{"formula": "Sr2Y3ScO8", "sg": "No. 31", "xc": "r2SCAN", "mean clamped-ion dielectric constant": 3.949, "zero-frequency electronic refractive index (directional average)": 1.987}